Simulation summary

formula & space group & case & theory & largest host-atom relaxation distance [Å] \\
\hline
kotulskite (PdTe) & No. 194 & point defect Pd$_\text{i}^{0}$, periodic cell with 32 atoms & PBEsol & 0.191 \\